## Os-Al compound OsAl (No. 221), Pd at the Os position
RPBE on r2SCAN geometries results
remark: not checked against measurements
defect formation energy of dissolved Pd, chemical potentials fixed by bulk Pd and bulk Os: -1.11 eV

## aqueous cleavage of the Si-O bond of Si(OSiH₃)₂F-OSiH₃ (a cluster model of SiO₂) by water (helped by acetic acid), 3 further explicit waters, etchant at 1 mol/L, associative path
LC-ωPBE-D3(BJ)/SMD//B3LYP-D4 results
remark: this method missed its lab check
Gibbs free energy barrier at 25 °C (largest rise from the reactants or any preceding minimum): 58.9 kJ/mol
base-10 logarithm of the per-bond Eyring rate in s⁻¹ at 25 °C and an etchant concentration of 1 mol L⁻¹: 2.5

## indium monophosphide (InP), O-H pair (O(P)–Hᵢ), charge +1, spin 1/2, about C3v symmetry, nucleus: P with 4 In at 2.54 to 2.56 Å, 3.98 Å from the atom with the most spin, mean of 3 alike
HSE06 hybrid DFT results
remark: this charge is never the stable one; the isotropic part lacks core polarization
³¹P HFC A_xx (principal value of smallest magnitude): 43.8 MHz
intermediate-magnitude principal value of the ³¹P hyperfine tensor: 46.3 MHz
³¹P principal hyperfine coupling constant (largest in magnitude): 98.2 MHz

## silicon carbodiimide nitride (Si₂CN₄) (No. 41), Fe in an interstitial position
HSE06 hybrid DFT results
remark: a lower state may be missing; less sure for a partly filled d or f shell; the host's gap may be too narrow; this method missed its lab check
transition level ε(+/2+) measured from the VBM: 2.27 eV
transition level ε(+/2+) measured down from the CBM: 3.51 eV
transition level ε(0/+) measured from the VBM: 3.34 eV
transition level ε(0/+) measured down from the CBM: 2.44 eV
transition level ε(−/0) measured from the VBM: 3.78 eV
transition level ε(−/0) measured down from the CBM: 2.00 eV

## alpha-aluminum(III) oxide (No. 167), C-Y pair (C(O)–Y(Al)), charge 0, spin 1, about C1 symmetry, nucleus: Al with 5 O at 1.85 to 2.03 Å and 1 C at 1.93 Å, 1.93 Å from the atom with the most spin
DD-PBE0 on HSE06 geometries results
remark: the isotropic part lacks core polarization
²⁷Al isotropic hyperfine coupling constant: -26.1 MHz
²⁷Al dipolar hyperfine coupling b (A_∥ = a_iso + 2b): 1.51 MHz

## polar orthorhombic (Pca21) ZrO2 with Ce on 12.5% of the cation sites, with the dopants filling adjacent cation planes in turn, normal to the polar phase's a axis, stress-free, Zr28Ce4O64 cell
r2SCAN+rVV10 results
average low-frequency dielectric constant at constant strain: 27.7
clamped static relative permittivity along a (long axis): 23.2
static dielectric constant along b at fixed strain: 28.9
static dielectric constant parallel to the polarization axis c at constant strain: 30.9

## distorted cubic TaN(100) without adsorbates, Si atom (bonded to 2 H and 2 N, and to N of the surface) of intact adsorbed SiH2(NHtBu)2, coverage 0.65 per nm²
RPBE ΔSCF on r2SCAN+rVV10 geometries results
remark: its lab check passed, but had no case like this; the thin slab distorts; the surface is metastable, as it has a lower form; the slab is probably too thin, so it may be 0.4 eV off
Si 2p3/2 core-level binding energy relative to E_F (calibrated against one experimental peak): 102.28 eV

## halite-structured GaN with a cation-site Mg occupancy of 18.8% and compensating nitrogen vacancies making up 6.25% of the N sublattice, stress-free, one quasi-random Ga39Mg9N45 cell
DFT-LDA results
remark: the same calculation in r2SCAN+rVV10 missed its lab check
relative energy (wurtzite phase = 0): 424.8 meV per formula unit

## dissociation of adsorbed CpH into adsorbed Cp and H on Al/Ru-terminated RuAl(110)
rev-vdW-DF2 results
remark: this method missed its lab check
barrier height from the adsorbed reactant to the transition state: 0.49 eV
transition-state energy relative to the gas-phase reactant: -1.59 eV

## non-crystalline In–Ga–Zn oxide with [In]:[Ga]:[Zn] = 3:1:1, In atom (bonded to 6 O; 3.67 Å from the defect) at an O vacancy with one H 2.7 Å away (charge -1; as H on metal; the missing O was bonded to 4 In; the metals nearest to the vacant site are In at 1.9 Å, In at 2.3 Å, In at 2.6 Å, In at 2.7 Å and In at 2.8 Å)
r2SCAN meta-GGA results
remark: such values missed their lab check, which had only other elements; a learned potential made the glass; it may ionize in a larger cell; metals trap two of the electrons, and in HSE06 such forms are almost never as stable as charge +1
¹¹⁵In nuclear quadrupole coupling constant (C_Q): -213 MHz
η (EFG): 0.46

## single Pt atom adsorbed on the Cu(110) surface at a biaxial tensile strain of 1.5%
transition-state theory on RPBE with r2SCAN+rVV10's prefactor results
remark: not checked against measurements
k_hop,2 per path, second-easiest direction (T = 25 °C): 6.7e-17 s⁻¹
k_hop,2 per path, second-easiest direction (T = 100 °C): 3.5e-11 s⁻¹
k_hop,2 per path, second-easiest direction (T = 250 °C): 0.00012 s⁻¹
k_hop,2 per path, second-easiest direction (T = 400 °C): 0.47 s⁻¹

## Ru atom inserted into amorphous SnO₂, Fermi level at mid-gap
r2SCAN+rVV10 on r2SCAN geometries results
remark: not checked against measurements; a learned potential made the glass; the cell was lower at charge +1, +2, +3 and +4, which isn't counted; charge or spin leaves the guest in some cells
lowest-energy charge state: 0.00 e

## extra Fe atom in organosilicate glass (SiCOH) with CH₂ as a quarter of its bridges, charge 0, mean over cells
DD-PBE0 on r2SCAN geometries results
remark: not checked against measurements; the glass is a bond-switching model; an electronic state is unsure; a lower path may be missing
energy barrier to migrate 10 Å from the most stable site: 2.78 eV

## reaction Al(iPr-amd)Cl* → Al(iPr-amd)* + Cl* on Al-terminated Ni2Al3(10-11), iPr-amd: N,N'-diisopropylacetamidinate
rev-vdW-DF2 results
remark: this method puts whole depositions too far uphill
ΔE_r (each adsorbed species calculated separately): 0.22 eV

## Ga-Zn-O in the amorphous phase (Ga:Zn at. ratio 1:1), Zn atom (neighbours O at 1.94, 2.02, 2.18 and 2.22 Å; nearest metal Zn at 2.78 Å; 3.61 Å from the defect) at an O vacancy holding one H (charge 0; as H on metal; the missing O was bonded to 1 Ga and 3 Zn; nearest metals Zn at 1.7 Å, Zn at 2.0 Å, Ga at 2.2 Å, Zn at 2.7 Å and Zn at 3.0 Å)
r2SCAN meta-GGA results
remark: not checked against measurements; a learned potential made the glass; it may ionize in a larger cell; the isotropic part lacks core polarization; this form is never the stable one in HSE06
Fermi contact term a_iso for ⁶⁷Zn: 304 MHz
⁶⁷Zn hyperfine principal value (smallest in magnitude): 294 MHz
⁶⁷Zn hyperfine principal value (intermediate in magnitude): 298 MHz
⁶⁷Zn hyperfine coupling A_zz (largest-magnitude principal value): 318 MHz

## hydroxylated (001) surface of monoclinic ZrO₂ with 7.5 bridging OH groups per nm², Al atom (in C4H10Al; bonded to 2 C, and to 2 O of the surface) of the adsorbed product of the step O-H* + AlEt3 → O-AlEt2* + C2H6, coverage 0.93 per nm²
HSE06 ΔSCF on r2SCAN+rVV10 geometries results
remark: its lab check passed, but had no case like this; its calibration, in a metal, may not carry over; the product may have lower forms
Al 2p3/2 binding energy (referenced to the vacuum level of the adsorbate-free surface, calibrated to one measured line): 77.29 eV